DFT results

Task: estimate the HSEsol result for a sheet of SnTe2.
Answer: theoretical Eg^dir 0.704 eV

Q: What does PBE0@PBE give for LiHTa2O6 (space group R3) (at 20 GPa)?
A: The theoretical band gap Eg is 5.90 eV.

Q: What does DFT-PBE give for ordered Si0.5Ge0.125Sn0.375 (space group Cm) (ε_biax = -4.5% in the (001) plane)?
A: The theoretical band gap Eg is 0.00 eV.

Q: What does DFT-r2SCAN give for ordered Ni2Si0.5Ge0.5 (space group P-6m2) (at the lattice parameters of Pd4SiGe)?
A: The density of states N(E) averaged over approximately EF ± 0.2 eV is 0.762 states/eV per atom.

Task: estimate the DFT-PBEsol result for CoNiPtRu (space group Pmmm) (at the lattice parameters of FeCoPtNi).
Answer: average nearest-neighbor distance ⟨dNN⟩ 2.543 Å and avg. NN distance at the Ru site (12 neighbors) 2.564 Å

Q: What does rev-vdW-DF2 give for hexagonal-diamond Ge (+2% uniaxial strain parallel to [11-20])?
A: The frequency of the lowest Γ-point optical mode (negative values denote imaginary frequencies) is 47.16 1/cm.

Q: What does DFT-PBEsol give for InGa5Sc2N8 (space group P-42m) (-1% uniaxial strain along [001])?
A: The mean transverse strain ε_trans is 0.396 %.

Q: What does DFT-PBEsol give for Cd2SeS (space group P-4m2) (+1% uniaxial strain along [100])?
A: The harmonic average of the effective mass of holes over crystal directions is 0.194 m_e, the elastic strain energy is 0.309 meV atom⁻¹ and the stress along the uniaxial loading direction (positive for tension) is 0.464 GPa.

Task: estimate the BLYP result for a 2D sheet of HSi3 (in-plane strain: -2%, biaxial).
Answer: theoretical band gap Eg 1.16 eV

Q: What does DFT-PBE give for Ga7Te10 (space group R32) (-2% biaxial strain in the (0001) plane)?
A: The harmonic average of the effective mass of holes over crystal directions is 1.926 m_e, the elastic strain energy is 3.529 meV atom⁻¹ and the direction-averaged in-plane stress σip (positive for tension) is -0.769 GPa.

Task: estimate the DFT-r2SCAN result for FeO5Sr2V (space group Fmm2).
Answer: maximum atom-resolved spin moment 3.910 μB

Q: What does revPBE give for CNdRh3 (space group Pm-3m) (ε_biax = +0.75% in the (001) plane)?
A: The elastic strain energy is 1.361 meV atom⁻¹ and the direction-averaged in-plane stress σip (positive for tension) is 1.889 GPa.

Task: estimate the DFT-PBEsol result for N2VW (space group Pmm2) (ε_biax = +2.4% in the (001) plane).
Answer: unit-cell parameter a 2.811 Å, cell parameter along the b axis 2.868 Å, lattice constant c 4.764 Å, mass per unit volume 11.36 g cm⁻³, average nearest-neighbor distance ⟨dNN⟩ 2.121 Å and minimum distance from V to its nearest neighbors 2.117 Å

Q: What does DFT-PBEsol give for PbSb2O6-type SrSb2O6 (space group P-31m) (-1% uniaxial strain along [0001])?
A: The average electron effective mass is 0.40 m_e.

Q: What does PET-OMat-S (machine-learned potential) give for N2PbZn2 (space group P2/m)?
A: The frequency of the lowest Γ-point optical mode (negative values denote imaginary frequencies) is -237.6 1/cm.

Task: estimate the DFT (LDA) result for wurtzite SnC (space group P63mc) (started as wurtzite) (remark: doubtful: it includes the strain energy of another functional's geometry).
Answer: total energy with respect to the P63mc structure -1.98 meV atom⁻¹